According to PET-OMAD-S (machine-learned potential), monoclinic Li<sub>2</sub>NaN<sub>9</sub> (space group C2/m, no. 12) has a transverse sound velocity v<sub>t</sub> of the polycrystalline aggregate of 2.611 km/s and an elastic-constant Debye temperature T<sub>D</sub> of 381.3 K.
At the HSE06 level, RuTeF (space group P3m1) shows a largest atomic spin magnetic moment of 0.945 Bohr magnetons.
According to MACE-MPA-0 (machine-learned potential), orthorhombic ZnCd<sub>3</sub>Te<sub>2</sub>S<sub>2</sub> (space group Pmm2, no. 25) has a G<sub>VRH</sub> of 15.86 GPa, a Hill-averaged Young's modulus of 42.50 GPa, a highest phonon frequency at q = 0 for the cell used in the calculation of 249.0 1/cm, an energy relative to the composition-weighted average of Cd<sub>3</sub>ZnS<sub>4</sub> and Cd<sub>3</sub>ZnTe<sub>4</sub> in their Pmm2 forms of 36.71 meV atom⁻¹, a Poisson's ratio (Voigt–Reuss–Hill average) of 0.340 and a polycrystalline longitudinal sound velocity of 3.577 km/s.
According to rVV10, triclinic AuZrCl<sub>6</sub> (space group P-1, no. 2) has a ΔE<sub>f</sub> of -1.35 eV atom⁻¹.
At the DD-r²SCANH level, rhombohedral Zn<sub>2</sub>SiGeSe<sub>6</sub> (space group R3, no. 146) ([0001] axis strained uniaxially by -0.75%) shows a calculated band gap of 1.06 eV.
According to LMBJ, TlSbTeO6 (space group P312) has an orientationally averaged effective hole mass (harmonic average) of 1.022 m_0.
According to r²SCAN+rVV10, rhombohedral ZnCd<sub>5</sub>MgTe<sub>7</sub> (space group R3m, no. 160) has an orientationally averaged effective hole mass (harmonic average) of 0.271 m_0.
According to BEEF-vdW, rhombohedral Sr<sub>2</sub>SbCl (space group R-3m, no. 166) has an incompressibility of 22 GPa.